Simulation summary

We ran PBEsol on HSE06 geometries on an interstitial hydrogen atom adjacent to a silicon vacancy (H_i–V_Si) in zinc-blende Si0.5Ge0.5 (an ordered alloy, charge -2, spin 1/2, about Cs symmetry, nucleus: Si with 4 Ge at 2.40 Å, 6.22 Å from the atom with the most spin, mean of 2 alike) (remark: the isotropic part lacks core polarization) and found that its isotropic hyperfine constant a(²⁹Si) is -7.18 MHz and its silicon-29 dipolar hyperfine coupling constant (A∥ − A_iso)/2 is -0.88 MHz.
When bis(ethylcyclopentadienyl)ruthenium adsorbed on a full inhibitor layer of acetic acid (bound by AcOH + NH2* → C2H3O2* + NH3; 4.3 per nm²), less one molecule per cell, on amorphous Si3N4 with 4.3 NH2 and 4.3 NH per nm² (1.16 nm² cell, gas at 10 Pa) is calculated with transition-state theory on r²SCAN+rVV10 (remark: not checked against measurements; one patch of a glass that a learned potential made; the slab has a lower form; with estimated vibrations), the log10 θeq of the intact molecule at 250 °C, neglecting reactions is -5.8.